DFT results

With r2SCAN+rVV10 on rescaled PBEsol geometries, we obtain for the Mn impurity on the (111) surface of Ir (#225) (Mn substituting for a mid-terrace surface Ir atom on unreconstructed vicinal (332), close-packed B-type steps (triangular microfacet), terrace width 12.5 Å, one Mn per 8.1 Å of step) a magnetic moment of Mn of 3.9 μB. Calculations on interstitial manganese (Mnᵢ) diffusion in Ta₄N₅ (#87) with RPBE on r2SCAN geometries yield a magnetic moment of Mn (in the lowest state) of 3.68 μB.